bixbyite In₂O₃, Mo_In, C2-symmetric In site, q = +2, 1 unpaired electron(s); r2SCAN; displacement of Mo from the lattice site: 0.05 Å